Computed values

Ca2Ir2Al (space group Immm, #71) by r2SCAN → formation energy from the elements -0.68 eV/atom
TiTa2NbB4 (space group Pmm2, #25) by r2SCAN → minimum B–B interatomic distance 1.86 Å, first-neighbor distance r(Ti–B) 2.38 Å, first-neighbor distance r(Nb–B) 2.39 Å, first-neighbor distance r(Ta–B) 2.39 Å
ZrRh5In2 (space group I4/mmm, #139) by r2SCAN → C_abs/V of a small sphere in water (400–700 nm) 13 μm²/μm³, C_abs/V of a small sphere in water (700–1350 nm) 3.3 μm²/μm³
Na2LiTiF6 (space group P2_1/c, #14) by r²SCAN+U → magnetization M 0.10 μB/atom